DFT results

rev-vdW-DF2 predicts that YAgTe2 (space group P2/m) (remark: doubtful: it includes the strain energy of another functional's geometry) has a formation energy from the elements of -0.89 eV per atom.
r²SCAN predicts that Sc3Ni2Hg (space group P4/mmm, no. 123) has a formation energy from the elements of -0.49 eV per atom.
r²SCAN+rVV10 predicts that Ca4ZnO5 (space group I4, no. 79) (remark: doubtful: it includes the strain energy of another functional's geometry) has a formation energy from the elements of -2.93 eV per atom.
PBEsol gives In5Ga2P3As4 (space group R3m) a formation energy from the elements of -0.20 eV per atom.
r²SCAN gives KAgSe (space group Cmcm) a formation energy from the elements of -0.79 eV per atom.
PBEsol predicts that In4NSb2As (space group Pmm2, no. 25) has a formation energy from the elements of 0.09 eV per atom.
PBEsol predicts that Pt2CuGa (space group P4/mmm) has a formation energy from the elements of -0.49 eV per atom.
r²SCAN+SOC gives Cd3SnTe4 (space group I-42m, no. 121) (remark: doubtful: it includes the strain energy of another functional's geometry) a formation energy from the elements of -0.38 eV per atom.
PBEsol predicts that BeZnSeTe (space group R3m) has a formation energy from the elements of -0.46 eV per atom.
r²SCAN+D3(BJ) gives BeZn3S4 (space group I-42m, no. 121) (remark: doubtful: it includes the strain energy of another functional's geometry) a formation energy from the elements of -1.08 eV per atom.
MACE-MPA-0 (machine-learned potential) predicts that MoCd4 (space group Im-3m, no. 229) has a formation energy from the elements of 0.52 eV per atom.
RPA@r²SCAN gives 2H delafossite AuAlO2 a formation energy from the elements of -2.12 eV per atom.
HSE06 predicts that La3CSb (space group Pm-3m, no. 221) (remark: doubtful: it includes the strain energy of another functional's geometry) has a formation energy from the elements of -0.67 eV per atom.
PBEsol predicts that YGa4ScN6 (space group P3m1, no. 156) has a formation energy from the elements of -0.84 eV per atom.
r²SCAN-L predicts that delafossite CuGaO2 (space group R-3m, no. 166) has a formation energy from the elements of -1.47 eV per atom.
HSE06+D3(BJ) predicts that Bi2S2Se (space group R3m) has a formation energy from the elements of -0.46 eV per atom.
r²SCAN+D3(BJ) gives NbPt3S6Se2 (space group P3m1) a formation energy from the elements of -0.66 eV per atom.
In the lab, ZnGeAs2 (I-42d) shows a formation enthalpy of -0.19 eV/atom. WC predicts that chalcopyrite ZnGeAs2 has a formation energy from the elements of -0.08 eV per atom.
LAK predicts that YScIrZn (space group F-43m, no. 216) has a formation energy from the elements of -0.72 eV per atom.
LDA predicts that GaAl3InBAs6 (space group Cm, no. 8) (remark: doubtful: it includes the strain energy of another functional's geometry) has a formation energy from the elements of -0.21 eV per atom.
r²SCAN predicts that ZrNb3S8 (space group P-3m1, no. 164) (remark: doubtful: it includes the strain energy of another functional's geometry) has a formation energy from the elements of -1.33 eV per atom.
HSE06 gives BeZn3Se4 (space group P-43m, no. 215) a formation energy from the elements of -0.87 eV per atom.
PBEsol predicts that ZrRu2TaN4 (space group P2/m, no. 10) has a formation energy from the elements of -0.59 eV per atom.
PBEsol gives ordered PtCd0.5Zn0.5 (space group Pmmm, no. 47) a formation energy from the elements of -0.42 eV per atom.